Calculated properties

With MACE-MPA-0 (machine-learned potential), we obtain for WC-type MoC (under uniaxial strain of +0.5% in the [0001] direction) a lowest q = 0 optical phonon frequency ν_opt (minus sign if imaginary) of 440.3 1/cm.
Calculations on AuInSb2 (space group P3m1) with PBEsol yield a lowest q = 0 optical phonon frequency ν_opt (minus sign if imaginary) of 24.91 1/cm.
Calculations on C11b NbSi2 (+1% isotropic strain within the (001) plane) with PBE yield a lowest q = 0 optical phonon frequency ν_opt (minus sign if imaginary) of 258.5 1/cm.
Calculations on 2H-WTe2 (space group P63/mmc) with LDA yield a lowest q = 0 optical phonon frequency ν_opt (minus sign if imaginary) of 26.41 1/cm.
Calculations on SiCO4 (space group P2) (+4.5% isotropic strain within the (001) plane) with PBEsol yield a lowest q = 0 optical phonon frequency ν_opt (minus sign if imaginary) of 84.71 1/cm.
Calculations on a nanosheet of Bi2Se3 with PET-OMAD-S+D3(BJ) (machine-learned potential) yield a lowest q = 0 optical phonon frequency ν_opt (minus sign if imaginary) of 41.59 1/cm.
Calculations on BN (space group P-6m2) with rev-vdW-DF2 yield a lowest q = 0 optical phonon frequency ν_opt (minus sign if imaginary) of 48.77 1/cm.
Calculations on ZnHgSe2 (space group P3m1) (constrained to the HgZnS2 lattice) with Stillinger-Weber (force field) yield a lowest q = 0 optical phonon frequency ν_opt (minus sign if imaginary) of 75.51 1/cm.
With rigid-ion Morse (force field), we obtain for GeSi3O8 (space group Pmmm) (+1.5% shear strain between [001] and [100]) a lowest q = 0 optical phonon frequency ν_opt (minus sign if imaginary) of 147.2 1/cm.
Calculations on Ga2In2SSe3 (space group P3m1) (+1.5% isotropic strain within the (0001) plane) with PBE+D3(BJ) yield a lowest q = 0 optical phonon frequency ν_opt (minus sign if imaginary) of 18.66 1/cm.
Calculations on PbSrAsI (space group Pmm2) with PBE+D3 yield a lowest q = 0 optical phonon frequency ν_opt (minus sign if imaginary) of -27.49 1/cm.
Calculations on Al2CoCu (space group Fm-3m) with PET-OMat-S (machine-learned potential) yield a lowest q = 0 optical phonon frequency ν_opt (minus sign if imaginary) of 151.0 1/cm.
Calculations on 1T-SnSe2 (space group P-3m1) (at 4 GPa) with PBE+D3(BJ) yield a lowest q = 0 optical phonon frequency ν_opt (minus sign if imaginary) of 144.3 1/cm.
With SevenNet-l3i5 (machine-learned potential), we obtain for Mg4CI4 (space group I4/mmm) (remark: doubtful: it relaxed to a cell whose proportions differ from the given one's by over 8%) a lowest q = 0 optical phonon frequency ν_opt (minus sign if imaginary) of -69.56 1/cm.
Calculations on AlGa2As3 (space group Imm2) (+1% isotropic strain within the (001) plane) with GFN1-xTB (tight binding) yield a lowest q = 0 optical phonon frequency ν_opt (minus sign if imaginary) of 62.44 1/cm.
With PBEsol, we obtain for a nanosheet of Bi2Te2Se (+1% equibiaxial in-plane strain) a lowest q = 0 optical phonon frequency ν_opt (minus sign if imaginary) of 36.48 1/cm.
With PBEsol, we obtain for anti-K2NiF4-type Sr4Sb2O (+2.25% [100]/[001] shear strain) a lowest q = 0 optical phonon frequency ν_opt (minus sign if imaginary) of -39.45 1/cm.
Calculations on a nanosheet of MoSSe (uniaxially strained by +3.6% along a shortest lattice vector, transverse dimensions unchanged) with PET-OMAD-S (machine-learned potential) yield a lowest q = 0 optical phonon frequency ν_opt (minus sign if imaginary) of 195.9 1/cm.
With PBE, we obtain for Li2TiF6 (space group P42/mnm) (-4.5% biaxial strain in the (001) plane) a lowest q = 0 optical phonon frequency ν_opt (minus sign if imaginary) of 39.73 1/cm.
Calculations on YTiAl2O6 (space group I-42m) with PBE yield a lowest q = 0 optical phonon frequency ν_opt (minus sign if imaginary) of -237.9 1/cm.
With PBEsol, we obtain for InCuC2O6 (space group R-3) a lowest q = 0 optical phonon frequency ν_opt (minus sign if imaginary) of 89.03 1/cm.
Calculations on a nanosheet of TaTe2 (+4.5% equibiaxial in-plane strain) with LDA yield a lowest q = 0 optical phonon frequency ν_opt (minus sign if imaginary) of 92.04 1/cm.
Calculations on AlCuPt (space group I4mm) with PET-OMat-S (machine-learned potential) yield a lowest q = 0 optical phonon frequency ν_opt (minus sign if imaginary) of 138.8 1/cm.
Calculations on SnMg2SiN4 (space group I-4) with PET-OMat-S+D3(BJ) (machine-learned potential) yield a lowest q = 0 optical phonon frequency ν_opt (minus sign if imaginary) of 222.5 1/cm.